Computed values

Compound & System & Functional & Remark & Computed zone-center band gap of the transition-state supercell [eV] \\
\hline
a-InGaZnO4 & reaction In-O + H2O → In-OH + H-O of one molecule with one In-O bond, at one 2.27 Å bond picked as typical, with the attacked In bonded to 6 O, and the leaving O to 2 Ga, 1 Zn and 1 In at angles of 95°, 96° and 96° to the bond & PBE0-D3(BJ) on r²SCAN+rVV10 geometries & a learned potential made the glass; the attacked bond doesn't fully break; a higher saddle may lie on the way & 3.30 \\